Simulation summary

## Sc(cyclo[CCHCHCHCH])Cp2 adsorbed on Sc/Si-terminated ScSi(010) (axes c < a < b)
rev-vdW-DF2 results
minimum bond length from adsorbed-species scandium to surface silicon: 2.90 Å
shortest adsorbate-surface Sc-Sc bond length: 3.48 Å
minimum bond length from adsorbed-species carbon to surface scandium: 2.59 Å
minimum bond length from adsorbed-species hydrogen to surface scandium: 2.15 Å
r_max(Sc–C), adsorbate-internal bonds: 2.62 Å
longest C-C bond length in the adsorbate: 1.45 Å